Calculated properties

monoclinic ZrO2 (space group P21/c), C on O's site next to Y on Zr's site, charge -1, at a 4-fold site of O, C1 symmetry
functional: HSE06 at r2SCAN's lattice
length of the defect's C-O bond: 1.536 angstrom

cyclo[CH(CH<sub>3</sub>)CH<sub>2</sub>N(CH<sub>3</sub>)<sub>2</sub>SiHO]* → SiHN(CH<sub>2</sub>CH(CH<sub>3</sub>)(O))(CH<sub>3</sub>)<sub>2</sub>* on Ni(111)
functional: harmonic transition-state theory on RPBE//rev-vdW-DF2
base-10 logarithm of the forward reaction rate constant in s⁻¹ at 200 °C: -5.0
base-10 logarithm of the forward reaction rate constant in s⁻¹ at 300 °C: -2.0
base-10 logarithm of the forward reaction rate constant in s⁻¹ at 400 °C: 0.1
log10(k<sub>rev</sub>/s⁻¹) at 300 °C: 10.2

hydroxylated α-cristobalite SiO<sub>2</sub>(101) (single silanols, 4.9 OH/nm²), band of the wag of CH2 bonded to C and N (the higher in wavenumber of 2 such; one mode per cell) at the reacting site after the step O-H* + SiMe3(NEt2) → O-SiMe2(NEt2)* + CH4, 1.6 nm² cell
functional: r2SCAN+rVV10
remark: the product may have lower forms
relative contribution of the named vibration to the band: 67 %

amorphous indium zinc oxide with an atomic In:Zn ratio of 1:1, In atom (bonded to 6 O; 3.81 Å from the defect) at interstitial H (charge -1; as H on metal; nearest metals Zn at 1.6 Å, In at 2.0 Å, Zn at 2.4 Å, Zn at 2.7 Å and Zn at 3.1 Å)
functional: HSE06 on r2SCAN geometries
remark: such values missed their lab check, which had only other elements; a learned potential made the glass; usually not the lowest form at this charge; includes a lasting rearrangement of the glass
C_Q (e²qQ/h) of ¹¹⁵In: -85 MHz

SiHCl<sub>3</sub> + SiHCl → SiHCl<sub>2</sub>SiHCl<sub>2</sub> (insertion, gas phase)
functional: ωB97X-D3(BJ)
change in entropy from reactants to products at 298 K and 1 bar: -164.1 J/(mol K)
ΔZPVE from reactants to products: 9.5 kJ/mol

bare Mo(110), band of the symmetric C-H stretch of CH2 bonded to C and S (one mode per cell) at the reacting site after the step EtSH → SEt* + H* (EtSH dissociates at a bond to H), 1.1 nm² cell
functional: PBEsol
remark: not checked against measurements; the product may have lower forms
per-cell infrared absorption intensity for light polarized normal to the surface: 0.6 km/mol

CHCCHC(ads) → 2 CHC(ads) on Ir(100)
functional: harmonic transition-state theory on optB88-vdW//rev-vdW-DF2
remark: the same calculation in rev-vdW-DF2 missed its lab check on barriers
base-10 logarithm of the forward reaction rate constant in s⁻¹ at 200 °C: -0.8
base-10 logarithm of the forward reaction rate constant in s⁻¹ at 300 °C: 1.7
base-10 logarithm of the forward reaction rate constant in s⁻¹ at 400 °C: 3.5
log10 of the backward rate constant in site⁻¹ s⁻¹ at 300 °C and unit coverages: -1.5

silylation channel of the gas-phase ZrF<sub>4</sub> + SiH<sub>2</sub>Cl<sub>2</sub> reaction leading to Zr(SiHCl<sub>2</sub>)F<sub>3</sub> + HF
functional: transition-state theory with Eckart tunneling on ωB97M-V//ωB97X-D3(BJ)
remark: not checked against measurements
log10 of the high-pressure-limit rate constant (cm³ molecule⁻¹ s⁻¹) at 100 °C: -42.5
log10 of the high-pressure-limit rate constant (cm³ molecule⁻¹ s⁻¹) at 200 °C: -36.4
log10 of the high-pressure-limit rate constant (cm³ molecule⁻¹ s⁻¹) at 300 °C: -32.5
log10 of the high-pressure-limit rate constant (cm³ molecule⁻¹ s⁻¹) at 400 °C: -29.7

SiO<sub>2</sub>-covered Si<sub>3</sub>N<sub>4</sub>, O atom (bonded to 3 Si at 1.76 to 1.83 Å; 4.3 Å from the defect's centre; 1.6 Å into the amorphous SiO2 from the interface) at an O vacancy (charge +2; 0.2 Å into the amorphous SiO2 from the interface) in a stack
functional: r2SCAN ΔSCF on HSE06 geometries
remark: atoms' shifts narrowly missed their lab check; one small model of the interface; the defect has rebonded away from its first site
O 1s core-level shift with respect to the mean binding energy in the interior of a-SiO<sub>2</sub> without the defect: 2.39 eV

thermal ALD of CoSi on Co/Si-terminated CoSi(100) from Co2(CO)8, then SiH3N(CH3)2, doses: 10 Pa for 2 s then 100 Pa for 10 s, with 5 s purges
functional: a mean-field microkinetic model on rev-vdW-DF2 (worse than guessing on published processes)
remark: this model missed its lab check; growth from the precursor alone may be false; the model has no sink for the precursor's carbon, so any that stays limits growth; saturation is unsure, as dense layers rebuild the surface; unlimited, CVD-like growth from an endless supply of gas, off the film's composition, with solid C favoured
net areal density of Co atoms added per cycle at 300 °C: 11 atoms/nm²
net areal density of Si atoms added per cycle at 300 °C: 22 atoms/nm²

the reaction CCHCC* → CCCC* + H* on Al/Ru-terminated RuAl(110)
functional: harmonic transition-state theory on rev-vdW-DF2
remark: this method missed its lab check on barriers
base-10 logarithm of the forward reaction rate constant in s⁻¹ at 200 °C: 2.6
base-10 logarithm of the forward reaction rate constant in s⁻¹ at 300 °C: 4.4
base-10 logarithm of the forward reaction rate constant in s⁻¹ at 400 °C: 5.7
log10 of the backward rate constant in site⁻¹ s⁻¹ at 300 °C and unit coverages: 5.0

α-Al<sub>2</sub>O<sub>3</sub> (0001) (hydroxylated, bridging OH: 15.3 nm⁻²), surface O atom (bonded to H, and to Ta of the adsorbate; donating an H bond to O; 1.1 Å above the adsorbate-free surface's top heavy atom) beside reacted TaBr5 (turned into Br5HOTa (with OH from the slab, with no bond to the surface)), coverage 0.73 per nm²
functional: r2SCAN ΔSCF on r2SCAN+rVV10 geometries
remark: its lab check passed, but had no case like this; other products may be lower
O 1s binding energy (referenced to the vacuum level of the adsorbate-free surface, calibrated to one measured line): 535.35 eV
ΔE<sub>B</sub>(O 1s) relative to the substrate line: 1.11 eV
initial-state O 1s chemical shift referenced to the substrate signal: 1.67 eV
final-state contribution to the O 1s core-level shift relative to the substrate peak: -0.56 eV